compound & symmetry & case & method & remark & lowest zone-centre optic mode frequency (negative when imaginary) [1/cm] \\
\hline
Cl$_6$CsV & R-3 & - & BEEF-vdW & - & 43.27 \\
chalcopyrite AgGaSe2 & I-42d & +1.6% uniaxial strain along [110] & DFT-r2SCAN & - & 24.44 \\
CGe$_4$Si & P3m1 & - & GFN1-xTB (tight binding) & - & 48.08 \\
L12 MnNi$_3$ & - & -2% uniaxial strain along [001] & HISS & doubtful: the run may have ended in a false, metastable or unconverged electronic or spin state & 209.2 \\